Calculated properties

PdPtBr$_6$ (P$\bar{3}$1m, no. 162) was studied in r2SCAN+rVV10, where its nearest neighbours (Pt–Br) equals 2.49 Å and its nearest neighbours (Pd–Br) equals 2.64 Å.
Within r2SCAN+rVV10, SbPoBr (P3m1, no. 156) is found to have a hole mass (in the ab plane) of 0.31 m_e and a hole mass (along c) of 0.17 m_e.
KH$_7$C$_3$O$_3$ (C2/m, no. 12) was studied in r2SCAN+rVV10, where its bulk over shear modulus equals 3.16, its longitudinal sound speed equals 4.53 km/s, its transverse sound speed equals 2.14 km/s, its mean sound speed equals 2.41 km/s, its Debye temperature equals 351 K and its minimum lattice thermal conductivity equals 1.2 W/(m K).
Within r²SCAN, α-lithium metaborate is found to have an elastic constant (C44) of 26.0 GPa, an elastic constant (C55) of 20.4 GPa, an elastic constant (C66) of 110 GPa, an elastic constant (C15) of 21.3 GPa, an elastic constant (C25) of 5.2 GPa and an elastic constant (C35) of -8.0 GPa.
Within r²SCAN, Sc$_5$Mg$_2$Pt$_2$Ag (P4/mbm, no. 127) is found to have a reflectance (450 nm) of 49 %, a reflectance (550 nm) of 52 %, a reflectance (633 nm) of 52 % and a reflectance (650 nm) of 53 %.
Within r²SCAN, YIrB$_4$ (I4/mmm, no. 139) is found to have a resistivity times mean free path along worst axis of 43.8 ×10⁻¹⁶ Ω m².
Within r²SCAN, vanadium dioxide fluoride (VO$_2$F) (P1, no. 1) is found to have an energy above hull of 36 meV/atom, a cohesive energy of 5.41 eV/atom and a density of 3.46 g/cm³.
Li$_6$CoF$_8$ (Fm$\bar{3}$m, no. 225) was studied in r2SCAN+U, where its nearest neighbours (Co–F) equals 2.00 Å and its nearest neighbours (Li–F) equals 2.04 Å.
Within r2SCAN+rVV10, Rb$_2$CdGeTe$_4$ (I$\bar{4}$2m, no. 121) is found to have an energy above hull of 0.0 meV/atom, a cohesive energy of 2.87 eV/atom, a density of 5.17 g/cm³ and a formation energy with spin-orbit coupling of -0.731 eV/atom.
Within r²SCAN, NaCuPuS$_3$ (Cmcm, no. 63) is found to have an energy of formation of -1.42 eV per atom.
Within r²SCAN, LaVN$_3$ (P1, no. 1) is found to have a nearest neighbours (N–N) of 1.34 Å, a nearest neighbours (V–N) of 1.69 Å and a nearest neighbours (La–N) of 2.41 Å.
YNbSn (P4/nmm) was studied in r²SCAN, where its interband ε2 (0.5 eV) equals 17, its interband ε2 (0.75 eV) equals 15, its interband ε2 (1 eV) equals 17, its interband ε2 (1.25 eV) equals 21, its interband ε2 (1.5 eV) equals 25 and its interband ε2 (2 eV) equals 18.
C14H4N2O8Zn2 (P42/mnm) was studied in r2SCAN+rVV10 shifted to the HSE06 gap, where its refractive index at 589 nm (across c) equals 1.52 and its refractive index at 589 nm (along c) equals 1.77.
Li$_2$TeCl$_6$ (P$\bar{3}$1m, no. 162) was studied in r2SCAN+rVV10, where its energy of formation equals -1.38 eV per atom.
Within r2SCAN+rVV10, Sr$_2$InSe$_4$ (P$\bar{1}$, no. 2) is found to have a nearest neighbours (Se–Se) of 2.40 Å, a nearest neighbours (In–Se) of 2.52 Å and a nearest neighbours (Sr–Se) of 3.04 Å.
Pd2Se (C2/c) was studied in r²SCAN, where its elastic constant (C44) equals 42.8 GPa, its elastic constant (C55) equals 54.6 GPa, its elastic constant (C66) equals 17.8 GPa, its elastic constant (C15) equals -28.0 GPa, its elastic constant (C25) equals -22.4 GPa and its elastic constant (C35) equals 27.7 GPa.
KCrZrS4 (Pm) was studied in r²SCAN, where its distance to the next valence band of its spin equals 0.12 eV.
Within r²SCAN, Sc2PdGe3 (Cm) is found to have a mean interband ε2 from 800 to 2500 nm of 44.
Within r²SCAN, TiTaFeIr (F$\bar{4}$3m, no. 216) is found to have a states at the Fermi level per eV per atom of its element (Ti 3d) of 0.68, a states at the Fermi level per eV per atom of its element (Ta 5d) of 0.64, a states at the Fermi level per eV per atom of its element (Fe 3d) of 0.37 and a states at the Fermi level per eV per atom of its element (Ir 5d) of 0.33.
TiV$_6$Cr$_2$ (C2/m, no. 12) was studied in r²SCAN, where its magnetisation equals 0.18 T and its spin polarisation at Fermi level equals 4 %.
Within r2SCAN+U, ScCrF$_5$ (P2$_1$/c, no. 14) is found to have an energy of formation of -3.58 eV per atom.
La$_3$Pt$_8$Ag (R3m, no. 160) was studied in r²SCAN, where its electrons per atom (filled shells, La 5d) equals 2.2, its band centre from the Fermi level (filled shells, La 5d) equals -3.36 eV, its electrons per atom (filled shells, La 4f) equals 0.2, its band centre from the Fermi level (filled shells, La 4f) equals -2.59 eV, its electrons per atom (filled shells, Pt 5d) equals 8.9 and its band centre from the Fermi level (filled shells, Pt 5d) equals -3.36 eV.
TiRh4Zn2In (P4/mmm) was studied in r²SCAN, where its electrons per atom (filled shells, In 5s) equals 1.2, its band centre from the Fermi level (filled shells, In 5s) equals -6.72 eV, its electrons per atom (filled shells, In 5p) equals 2.4 and its band centre from the Fermi level (filled shells, In 5p) equals -3.82 eV.
Within r²SCAN, PtTi4S8 (C2/m) is found to have a nearest neighbours (Ti–S) of 2.39 Å and a nearest neighbours (Pt–S) of 2.46 Å.